PBE+D3(BJ) run on WMoS₃Te [P3m1, no. 156], -1.5% biaxial strain in the (0001) plane finished: strain perpendicular to the (0001) plane = 0.525 %
DFT-PBEsol run on Mo2SSe3, sheet, +1.5% biaxial strain in its plane finished: strain energy per atom = 5.742 meV per atom, mean normal membrane stress (tension positive) = 2.131 N/m
vdW-DF-cx run on MgHfO₃ [R3m, no. 160] finished: electron band mass = 0.39 m₀
optB88-vdW run on Tl₂Ga₂SbBi₃ [Pm, no. 6] (remark: doubtful: it relaxed to a cell whose proportions differ from the given one's by over 8%) finished: formation energy from the elements = 0.07 eV atom⁻¹